DFT results

B3LYP-D4/C-PCM gives the aqueous cleavage of the Si-Si bond of SiH(SiH3)2-SiH3 (a cluster model of silicon) by HF2⁻ (4 further explicit waters, etchant at 1 mol/L, associative path) (remark: this method missed its lab check) a free energy rise between the two structures that determine the ωB97M-V barrier (25 °C) of 136.7 kJ mol⁻¹.